r²SCAN predicts that the nitrogen-vacancy–hydrogen complex near the interface of HfO2-capped GaN(0001) (1.5 Å into the GaN from its (0001) gallium-face interface with HfO2 (interface 1)) (remark: one site in one model; the defect moves or rebonds away from this site; includes a wider rearrangement of the stack; the passivant doesn't stay bonded at the defect; its depth differs with its charge; not checked against measurements) has a binding energy (positive if bound) relative to interstitial H 5.1 Å into the GaN (Fermi level at the VBM of GaN) of 1.38 eV and a binding energy (positive if bound) relative to interstitial H 5.1 Å into the GaN (Fermi level at mid-gap of GaN) of 1.16 eV.